DFT results

Calculations on a (0001) slab of LiAc$_{4}$AsTe$_{4}$ in R$\bar{3}$m with DFT-r2SCAN yield a work function of 3.18 eV.

Calculations on a (100) slab of OsIr in Pmma with DFT-r2SCAN yield a work function of 5.48 eV.

With r²SCAN+rVV10, we obtain for a (001) slab of HfNbSe in P4/nmm a work function of 4.15 eV.

With r²SCAN+rVV10, we obtain for a (010) slab of BaYb$_{3}$Si$_{5}$ in Cmcm a work function of 2.67 eV.